DFT results

DFT-HSE06 predicts that FeCoPd4Pt10 [C2/m, No. 12] (remark: doubtful: it includes the strain energy of another functional's geometry) has a formation energy of -0.2 eV per atom.
rMS-RPBEl predicts that PbPd6Bi [P4/mmm, No. 123] has a calculated band gap of 0.0 eV.
DFT-r2SCAN predicts that Hf2Nb3N4 [P-3m1] has a formation energy of -1.5 eV per atom.
r2SCANh predicts that In2Ga2PSb3 [P3m1] (-2.4% biaxial strain in the (0001) plane, other dimensions held) (remark: doubtful) has a calculated band gap of 0.2 eV.
DFT-PBEsol predicts that Fe14CoGa [Cmmm] has a magnetic moment of 2.1 μB per atom.
DFT-PBEsol predicts that InPS2Se2 [P1, No. 1] (remark: doubtful) has a hole mass (harmonic mean over directions) of 0.726 m_e.
DFT-PBEsol gives CuCo3Al2 [P4/mmm, No. 123] (using the TiCo3Al2 cell parameters) a mean distance to the nearest neighbour of 2.475 Å and a mean distance from the Cu site to its 8 nearest neighbours of 2.466 Å.
DFT-r2SCAN predicts that Mg3La3Pt2Pd [P-62m, No. 189] (biaxially strained by -0.5% in the (0001) plane) has a calculated band gap of 0.0 eV.
PET-OMat-S (machine-learned potential) predicts that MgIn2S3 [P-3m1, No. 164] (using the MgY2S3 cell parameters) has a bulk modulus of 75 GPa.
DFT-r2SCAN gives Nb15V [Cmmm, No. 65] a lattice constant a of 6.581 Å, a lattice constant b of 9.263 Å, a lattice constant c of 9.291 Å, a density of 8.470 g/cm³, a mean distance to the nearest neighbour of 2.816 Å and a shortest distance from V to its first shell of neighbours of 2.791 Å.
DFT-r2SCAN gives Mo2CoPtAl8 [R3, No. 146] (biaxially strained by -1.5% in the (10-10) plane) a calculated band gap of 0.0 eV.
rev-vdW-DF2 gives SrGe2Br6 [C2/m, No. 12] a formation energy of -1.3 eV per atom.